## orthorhombic LaO3Y
r2SCAN+U results
bulk modulus: 144 GPa